Within TASK, S on Si's site with added H near the interface of SiO2 on Si0.75Ge0.25(001) strained to Si (3.9 Å into the Si0.75Ge0.25 from interface 1) (remark: one site in one model; the same calculation in HSE06 missed its lab check) is found to have a transition level above valence band of Si0.75Ge0.25 (+1/0) of 0.42 eV.

Within TASK, N on Si's site near the interface of pseudomorphic Si0.75Ge0.25 on Si(001) (2.4 Å into the Si0.75Ge0.25 from interface 1, at a site bonded to 4 Si) (remark: one site in one model; the same calculation in HSE06 missed its lab check) is found to have a transition level above valence band of Si0.75Ge0.25 (0/-1) of 0.51 eV.

B_Si + H near the HfO2/SiO2/Si0.75Ge0.25(001) interface, Si0.75Ge0.25 pseudomorphically strained to Si (0.0 Å into the Si0.75Ge0.25 from interface 1, the upper (001) face of Si0.75Ge0.25 against SiO2) was studied in TASK (remark: one site in one model; one charge is only metastable; the same calculation in HSE06 missed its lab check), where its transition level above valence band of Si0.75Ge0.25 (0/-2) equals 1.66 eV.